DFT results

According to GGA-PBEsol, a neutral Ge-on-Co antisite (9-fold site) in Co2Ge [P4/nmm] (24-atom cell) has a density of states N(E) averaged over approximately EF ± 0.4 eV of 1.060 states/eV per atom, a spin polarization near EF of -48.20 %, a net spin magnetization integrated over the cell of 10.86 Bohr magnetons and a largest on-site spin moment of 1.058 Bohr magnetons. At the r²SCAN level, a slab cut parallel to the (101) plane of CaY₄Pt₅ (around 10 Å thick, {510} surface in the parent cubic setting, substitutional Ni on the outermost Pt sites) shows a theoretical electronic band gap of 0.00 eV. At the HSE level, the (11-20) surface of Mn4NiAuN2 [P-6m2] (5.6 Å film) (remark: doubtful: it includes the strain energy of another functional's geometry) shows a surface energy γ of 1.26 J/m^2. At the r²SCAN level, TaPt₂Al₅ [Fmmm, orthorhombic] shows a density of 9.575 g/cc, a nearest-neighbor distance averaged over all atoms of 2.595 angstrom and an average distance from Ta to its 12 nearest neighbors of 2.840 angstrom. At the HSE level, FeNiB [Pnma, orthorhombic] shows a density of states N(E) averaged over approximately EF ± 0.4 eV of 0.183 states/eV per atom, a spin polarization near EF of -18.69 % and a largest on-site spin moment of 3.024 Bohr magnetons. According to GGA-PBEsol, gold on the zinc site (site 2 of 2) in Mg₄Zn₃O₇ [R-3m, rhombohedral] (x_Au = 11.1%) has a lattice constant a of 3.009 angstrom, a cell parameter along the c axis of 52.14 angstrom, a mean dopant-site bond length (CN = 6) of 2.340 angstrom and a relative change in volume per atom of 2.342 %. At the WC level, the (11-20) surface of KVSe₂ [P6₃/mmc, hexagonal] (5.2 Å thick) (remark: doubtful: it includes the strain energy of another functional's geometry) shows a surface energy γ of 0.47 J/m^2. At the HSEsol level, a neutral Ga vacancy in Pt2CuGa [I4/mmm] (32-atom cell) shows a density of states N(E) averaged over approximately EF ± 0.4 eV of 0.228 states/eV per atom. At the HISS level, zinc on the gold site in La₃AuGa₃Ge₂ [P31m, trigonal] (1 out of 6) (remark: doubtful: the cells may differ in a second way, such as a distortion that only some of them made, so their differences needn't come from the stated change) shows a density of states N(E) averaged over approximately EF ± 0.4 eV of 0.332 states/eV per atom. At the BEEF-vdW level, Mg₉La₁₆Y₂ [C2/m, monoclinic] (short dopant–dopant distance) shows a density of states N(E) averaged over approximately EF ± 0.4 eV of 1.323 states/eV per atom. At the r²SCAN level, a neutral lanthanum vacancy (site 1 of 2) in La₆CO₅ [C2/m, monoclinic] (36-atom simulation cell, with respect to the elemental phases) shows an E_form of 2.43 eV. At the AM05 level, a neutral tellurium vacancy in CsLaTe₂ [R-3m, rhombohedral] (supercell size: 28 atoms) (remark: doubtful: the moment doesn't fit the electron count, so bands are partly filled on this k-mesh) shows a net spin magnetization integrated over the cell of 1.244 Bohr magnetons and a largest on-site spin moment of 0.071 Bohr magnetons. At the GGA-PBEsol level, the (100) surface of ordered Mg₀.₄Zn₀.₆Te [I-4m2, tetragonal] (8.8 Å thick) shows a theoretical electronic band gap of 1.95 eV. At the SevenNet-l3i5 (machine-learned potential) level, a neutral germanium vacancy (4-fold site) in Sr₂Au₄Ge₃As [P-4m2, tetragonal] (30-atom simulation cell, with respect to the elemental phases) shows an E_form of -0.15 eV. According to GGA-PBEsol, MgBePb₂P₄ [I-4, tetragonal] has a stiffness matrix element C44 of 39.84 GPa, a Voigt-Reuss-Hill Poisson ratio ν_VRH of 0.289, a polycrystalline P-wave velocity of 4.442 km/s, a transverse elastic wave velocity in the polycrystal of 2.420 km/s and a Debye temperature ΘD from the average sound velocity of 281.9 K. According to LDA, a neutral carbon vacancy (2-fold site) in lead squarate [I4₁/amd, tetragonal] (36-atom simulation cell, with respect to the elemental phases) (remark: doubtful: it includes the strain energy of another functional's geometry) has an E_form of 1.56 eV. According to HSE, ordered Sn₀.₄Ge₀.₆S₀.₂Te₀.₁Se₀.₇ [Pm, monoclinic] has a theoretical electronic band gap of 0.17 eV. According to r²SCAN+D3(BJ), a neutral S-on-Se antisite (site 5 of 5) in Nb2W2S3Se5 [Pm] (24-atom cell) has an average outward displacement of the defect's nearest neighbors of -0.038 angstrom and a maximum atomic displacement in the host lattice of 0.049 angstrom. At the HSE level, antimony on the sulfur site (site 1 of 6) in Na₂In₂SiS₆ [Cc, monoclinic] (1 out of 24) shows a substitution energy of 2.44 eV. According to LDA, the (001) surface of Ti₆CoCu₅ [C2/m, monoclinic] (6.3 Å thick) has a theoretical electronic band gap of 0.00 eV. According to r²SCAN, Na₂MnBr₂Cl₂ [Pmm2, orthorhombic] has a volume per atom of 26.4 Å3/atom. According to AM05, Co substituting for Ir in Sr2CaIr [Pnma] (1 in 8) has a density of states N(E) averaged over approximately EF ± 0.4 eV of 0.639 states/eV per atom. At the r²SCAN level, antimony on the niobium site in Zr₃Ti₂NbN₆ [P3m1, trigonal] (1 out of 4) shows a substitution energy of 6.13 eV. At the HSE level, a neutral In vacancy (next to 4 Ag, 4 In and 4 Sn) in AgIn2Sn2 [I4mm] (25-atom cell, from the pure elements) (remark: doubtful: it includes the strain energy of another functional's geometry) shows an E_form of 0.29 eV.